Simulation summary

ferroelectric orthorhombic hafnium dioxide, substitutional C on the O site complexed with substitutional C on the O site, charge -1, spin 1/2, on the O site with 4 Hf at a mean 2.18 Å and the O site with 4 Hf at a mean 2.18 Å, about C1 symmetry, nucleus: Hf with 6 O at 2.04 to 2.26 Å and 1 C at 2.45 Å, 3.55 Å from the atom with the most spin, mean of 2 alike; r2SCAN on HSE06 geometries (remark: hardly checked against measurements for such a metal; the electron may be partly the host's own; the orbital term is left out, and may be large; the isotropic part lacks core polarization); ¹⁷⁷Hf isotropic hyperfine parameter a$_{iso}$ 80.1 MHz; dipolar ¹⁷⁷Hf hyperfine coupling constant T (A∥ = a$_{iso}$ + 2T) 5.31 MHz
β-Si$_{3}$N$_{4}$(0001) with NH$_{2}$ and NH coverages of 6.0 and 6.0 nm⁻², band of the scissor of NH2 bonded to Si (the lower in wavenumber of 2 such; 2 modes per cell) at the reacting site after the step Ru(chd)(CO)3 → Ru(chd)(CO)2* + CO (chd = 1,3-cyclohexadiene), cell area 1.5 nm²; rev-vdW-DF2 (remark: not checked against measurements; the product may have lower forms); surface-normal component of the infrared intensity per cell 24 km/mol
4H-SiC (space group P63mc), S on C's site next to Ti on Si's site, 4H polytype, charge 0, spin 1, on the quasi-cubic site of C and the quasi-cubic site of Si, about C3v symmetry, nucleus: Ti with 4 C at 2.05 to 2.50 Å and 1 S at 2.31 Å, part of the defect and with the most spin; hybrid DFT (HSE06) (remark: not checked against measurements); quadrupole coupling constant eQV_zz/h for titanium-47 19.8 MHz; η$_{Q}$ 0.00
HZO (space group Pc, monoclinic), substitutional Y on the Hf site complexed with substitutional W on the Hf site, polar orthorhombic phase, Hf and Zr in alternate (001) planes, charge -1, spin 1, about C1 symmetry, nucleus: W with 7 O at 2.03 to 2.29 Å, part of the defect and with the most spin; DD-PBE0 on HSE06 geometries (remark: transition-metal guests' couplings missed their lab check; the orbital term is left out, and may be large; the isotropic part lacks core polarization); dipolar hyperfine constant T(¹⁸³W) (A∥ = A$_{iso}$ + 2T) 9.40 MHz
gas-phase dissociative ionization e⁻ + HfI(NMe2)2 → HfI(NMe2) + NMe2⁺ (rearranged) + 2 e⁻; PBE0-D3(BJ)//ωB97X-D3(BJ) (remark: not checked against measurements); thermodynamic threshold (T = 0 K) 9.87 eV
osmium monosilicide (space group Pm$\bar{3}$m, cubic), freestanding [100]-oriented nanowire, 0.81 nm in diameter,, 12-atom Os$_{6}$Si$_{6}$ repeat unit; DFT (r2SCAN) (remark: magnetic here, unlike the bulk, perhaps spuriously; functionals differ widely on its moments; its moments gain little, and may vanish with more k-points); g(E$_{F}$), electronic density of states per atom at the Fermi level 0.698 states/(eV atom)
reaction Co(iPr-amd)2* + H* → Co(iPr-amd)* + HiPr-amd* on Co/Si-terminated CoSi2(110), HiPr-amd: N,N'-diisopropylacetamidine, iPr-amd: N,N'-diisopropylacetamidinate; optB88-vdW//rev-vdW-DF2 (remark: this method puts whole depositions too far uphill); ΔE$_{rxn}$ (species adsorbed separately) -2.78 eV
gas-phase dissociative electron attachment e⁻ + La(NH2)(OiPr)2 → La(NH2)(OiPr)⁻ + OiPr; ωB97M-V//ωB97X-D3(BJ) (remark: not checked against measurements); thermodynamic threshold (T = 0 K) 4.18 eV
aluminum arsenide (space group F$\bar{4}$3m, cubic), sheared along [11$\bar{2}$] on (111) with all other stress components relaxed to a constant 2 GPa hydrostatic tension, stress and strain in excess of their hydrostatic values; DFT (r2SCAN); interatomic distance of the most elongated Al-As neighbor pair at 38.5% applied shear strain 2.563 Å; interatomic distance of the most elongated Al-As neighbor pair at 42% applied shear strain 2.575 Å; interatomic distance of the most elongated Al-As neighbor pair at 45.5% applied shear strain 2.584 Å; interatomic distance of the most elongated Al-As neighbor pair at 49% applied shear strain 2.594 Å; interatomic distance of the most elongated Al-As neighbor pair at 52.5% applied shear strain 2.604 Å
clean In$_{0.5}$Ga$_{0.5}$As(110), etch step *InCl2 + Cl2(g) → *InCl2-Cl + Cl (on 1 As and 1 In), where Cl is shared with In (Cl2 splitting its Cl-Cl bond; once the site has reacted with 2 Cl2), 1.46 nm² surface cell; HSE06-D3(BJ)//r2SCAN+rVV10 (remark: not checked against measurements; a surface atom is also pulled from its site; the alloy is an ordered stand-in; the reacting atom has left the lattice); reaction energy from the separated reactants to the product -1.70 eV
reaction AlH3(N(CH3)3)* → AlH3* + N(CH3)3* on Al/Sc-terminated Al3Sc(111) precovered with 2.5 Me-amd per nm², 2.03 nm² cell, Me-amd: N,N'-dimethylacetamidinate; harmonic transition-state theory on optB88-vdW//rev-vdW-DF2 (remark: the same calculation in rev-vdW-DF2 missed its lab check on clean surfaces' barriers; the layer rearranges into a higher form than its reference, and a lower one may exist; only an estimate, as no saddle converged; may be too fast, as any rise to the separated fragments isn't counted); log10 of the reactive sticking coefficient at 300 °C, neglecting site blocking by the layer 0.0
Pt(111) clean surface, reaction WF6 → WF5* + F* (dissociative adsorption), 1.07 nm² surface cell; r2SCAN+rVV10 (remark: this method missed its lab check on barriers; a higher saddle may lie on the way; its electronic state is in doubt); transition-state energy relative to the adsorbed state 0.95 eV; E$_{TS}$ relative to separated reactants 0.51 eV; backward reaction barrier 0.07 eV; overall barrier height, largest energy difference between any state and a later, higher one 0.95 eV
SiCl$_{4}$ adsorbate on tetragonal MoSi$_{2}$(112) (Si termination) precovered with (CH$_{3}$)$_{3}$CN at 2.4 nm⁻², surface cell area 1.65 nm²; rev-vdW-DF2 (remark: this method missed its lab check on clean surfaces); E$_{ads}$ (negative if bound) -0.40 eV
amorphous In-Ga oxide (In:Ga = 1:5), O atom (bonded to 3 Ga; 3.32 Å from the defect) at interstitial H (charge +1; as a hydroxyl; nearest metals Ga at 2.3 Å, Ga at 2.5 Å, Ga at 2.6 Å, Ga at 2.7 Å and Ga at 2.9 Å); LAK on r2SCAN geometries (remark: such values missed their lab check; a learned potential made the glass); ¹⁷O quadrupolar coupling constant C_Q 4.64 MHz
near-interface V_O, monoclinic HfO$_{2}$(001) on amorphous SiO$_{2}$, 0.8 Å into the monoclinic HfO2 from interface 2, total charge 0, reaction: among the atoms of the O vacancy + H2, a step that forms Hf-H; hybrid DFT (HSE06) (remark: one path at one site in one model; a more direct path may be much lower; a doubtful saddle; no saddle lies above both ends; not checked against measurements); activation energy for the reverse reaction, E$_{a}$,r 1.67 eV
Ta at the fcc Ir Σ7 (321)[$\bar{1}$11] symmetric tilt GB, Γ = 1/0.83 atoms/nm²; RPBE (remark: the same calculation in r2SCAN missed its lab check); segregation energy at the preferred site with respect to the substitutional position in bulk Ir (negative = exothermic) -0.16 eV
CH$_{3}$CH$_{2}$I* → C$_{2}$H$_{5}$* + I* on Ru(0001) with 3.1 nm⁻² of preadsorbed N,N'-dimethylacetamidinate, 1.59 nm² cell, Me-amd: N,N'-dimethylacetamidinate; optB88-vdW//rev-vdW-DF2 (remark: the same calculation in rev-vdW-DF2 missed its lab check on clean surfaces' barriers; the clean surface's cell may differ in width); difference in gas-referenced transition-state energy between the covered and clean surfaces (covered − clean) 0.98 eV
aqueous cleavage of the Si-Si bond of SiH(OH)-SiH2 in the ring SiH(OH)(SiH2)5 (a cluster model of amorphous silicon) by water, pure water, 3 explicit water molecules added, direct reaction, no adduct formed; PBE0-D3(BJ)/SMD//B3LYP-D4 (remark: this method missed its lab check; the change with temperature is unreliable); decadic logarithm of the Eyring–Polanyi rate per bond in s⁻¹ at 80 °C in neat water -1.9; decadic logarithm of the Eyring–Polanyi rate per bond in s⁻¹ at 160 °C in neat water -0.9
surface-hydroxylated bixbyite-structured Y$_{2}$O$_{3}$(111) bearing 3.1 bridge-bonded OH per nm², Si atom (in C3H9Si; bonded to 3 C, and to O of the surface) of reacted SiMe3Cl (split into C3H9Si (on O) and Cl (on Y)), adsorbate coverage of 0.52 per nm²; HSE06 ΔSCF on r2SCAN+rVV10 geometries (remark: not checked against measurements; other products may be lower); Si 2p3/2 binding energy minus that of Si bonded to 3 C and one Cl in Si(CH3)3Cl gas -2.29 eV
InSb (F-43m) with Zn on 1.56% of the In sites (2.3×10²⁰ cm⁻³), periodic array of neutral dopants, at the undoped r2SCAN+rVV10 lattice, no spin-orbit coupling; DFT (r2SCAN) (remark: the same calculation in HSE06 missed its lab check); absorption-edge blueshift of the pristine host in the rigid-band approximation (RBA) at equivalent hole doping 0.257 eV; rigid-band optical mass of the undoped host at the same hole density 0.364 m₀; bare plasma frequency ω$_{p}$ of the pristine host under rigid-band p-type doping to the same carrier density 0.924 eV
hydrogenated amorphous silicon carbonitride (SiCN:H) with 21% H (modelled as Si46N32C26H28), reaction Si-N + H2 → Si-H + H-N of one molecule with one Si-N bond, at one 1.84 Å bond picked for a low product, with the attacked Si bonded to 1 N and 3 C, and the leaving N to 3 Si at angles of 84° and 132° to the bond; rev-vdW-DF2 on r2SCAN+rVV10 geometries (remark: not checked against measurements; the glass is a bond-switching model; this glass's gap and easiest reactions may be those of defects); energy of the pre-reaction complex relative to the gas-phase molecule and the bare glass -0.08 eV
ZnO(10$\bar{1}$0) (wurtzite, P6_3mc, bare surface), ligand transfer O* + BF3 → O-BF2* + F*, which hands F to a top Zn atom (originally bonded to 3 O), 1.34 nm² surface cell; RPBE//r2SCAN+rVV10 (remark: not checked against measurements; a higher saddle may lie on the way); ΔE‡ relative to the adsorbed state 0.37 eV
Zn$_{2}$SiO$_{4}$ glass, reaction Zn-O + HF → Zn-F + H-O of one molecule with one Zn-O bond, at one 2.04 Å bond picked for a low transition state, with the attacked Zn bonded to 5 O, and the leaving O to 1 Si and 2 Zn at angles of 104° and 125° to the bond, before the molecule comes; r2SCAN+rVV10 (remark: a learned potential made the glass); net Bader charge of the zinc atom under attack 1.39 e; AIM charge on the departing oxygen atom -1.47 e
H interstitial in amorphous In-Si-Zn-O (In:Si:Zn = 3:1:2), realization no. 3 of the 145-atom cell; HISS + transition-state theory with r2SCAN prefactors (remark: a learned potential made the glass; the activation energy is too high, to judge by measurements on In-Ga-Zn oxides); log10 of the effective defect diffusivity in cm²/s at 100 °C, Fermi level at the conduction band minimum, including trapping at charge -1 -17.7; log10 of the effective defect diffusivity in cm²/s at 200 °C, Fermi level at the conduction band minimum, including trapping at charge -1 -14.3; log10 of the effective defect diffusivity in cm²/s at 300 °C, Fermi level at the conduction band minimum, including trapping at charge -1 -12.1; log10 of the effective defect diffusivity in cm²/s at 400 °C, Fermi level at the conduction band minimum, including trapping at charge -1 -10.6
reaction RhCp(CO)2* → Rh(CO)2* + (Cp)* on Rh(211) precovered with 7.9 NH per nm², surface cell area 1.78 nm²; RPBE//rev-vdW-DF2 (remark: an adsorbate's ring lies on the surface, and has nearly left its metal); reaction barrier measured from the adsorbed reactant 0.41 eV
substitutional As on a Si site at the tetragonal MoSi$_{2}$(110)/bilayer-graphene coincidence interface, 1 solute per 0.71 nm², 4:13 surface-cell coincidence, twist 13.9°, graphene strain 2.1% and 1.8%; r2SCAN+rVV10 (remark: not checked against measurements; an idealized interface, with no sites tried inside the graphene); ΔE$_{seg}$ for the lowest-energy segregation site, bulk MoSi$_{2}$ substitutional reference (negative = attractive) -0.80 eV
SiO$_{2}$-covered Si$_{3}$N$_{4}$, Si atom (bonded to 3 O at 1.59 to 1.62 Å and 1 N at 1.69 Å; 4.2 Å from the defect's centre; 0.4 Å into the amorphous SiO2 from the interface) at interstitial O (charge +1; spin moment 1 μB; 0.6 Å into the amorphous Si3N4 from the interface) in a stack; HSE06 ΔSCF (remark: atoms' shifts narrowly missed their lab check; one small model of the interface; the mean of any spin-split line; the frozen core made Si's shifts 12% too large in test molecules; includes this model's interface dipole); ΔE$_{B}$(Si 2p) referenced to the average line position inside the a-Si$_{3}$N$_{4}$ layer without the defect 0.99 eV
Ga_As near the Al$_{2}$O$_{3}$/In$_{0.5}$Ga$_{0.5}$As(001) heterointerface on the cation-terminated face, within the In$_{0.5}$Ga$_{0.5}$As layer, 0.7 Å from its lower (001) face (cation-terminated) adjoining Al$_{2}$O$_{3}$ at interface 2, first shell 2 Ga + 2 In; hybrid DFT (HSE06) (remark: one site in one model; the defect moves or rebonds away from this site); total spin magnetization in charge state +2 0.00 μ_B; length of the shortest bond formed by the Ga atom, with O, charge state +2 1.865 Å; IAO atomic charge of Ga for the defect in charge state +2 0.63 e
α-cristobalite SiO2(101) with 4.9 single silanols per nm², band of the Si-O stretch of OH bonded to Si (mixed with the motion of the slab's own bonds; 4 modes per cell) at the reacting site after the step O-H* + SiMe3Cl → O-SiMe2Cl* + CH4, 1.6 nm² cell; rev-vdW-DF2 (remark: such values missed their lab check in r2SCAN+rVV10; the product may have lower forms); intensity-weighted centroid of the harmonic frequencies 946 cm^-1
an extra La atom in borosilicate glass with four B to 15 Si, mean over cells' lowest sites; PBEsol on r2SCAN geometries (remark: not checked against measurements; the glass is a bond-switching model); E(3+/1+) - E$_{VBM}$ 1.85 eV; E(1+/0) - E$_{VBM}$ 4.37 eV
RhAl (space group Pm-3m), Ta on Al's site, rich limits set by the pure elements or spontaneous vacancies, ignoring other compounds; optB86b-vdW on r2SCAN geometries (remark: not checked against measurements; may not be converged with the cell's size); Ta impurity formation energy in the Rh-rich limit, referenced to bulk Ta -0.17 eV; Ta impurity formation energy in the Al-rich limit, referenced to bulk Ta 1.56 eV
Si$_{4}$O$_{5}$N$_{2}$/Si(001), Si atom (bonded to 1 H at 1.49 Å and 3 Si at 2.29 to 2.34 Å; bonded to the added H; 0.9 Å into the Si from the interface) at interstitial H (charge -1; 1.0 Å into the Si from the interface) in a stack; PBEsol ΔSCF on HSE06 geometries (remark: atoms' shifts narrowly missed their lab check; one small model of the interface; a bond of the stack has broken; the frozen core made Si's shifts 12% too large in test molecules); ΔBE(Si 2p) vs. the interior mean of defect-free Si -0.59 eV; initial-state part of ΔE$_{B}$(Si 2p) w.r.t. the mean E$_{B}$ of interior sites in the Si with the defect absent -0.86 eV; Si 2p BE shift due to core-hole screening, relative to the mean line inside the Si in the absence of the defect 0.27 eV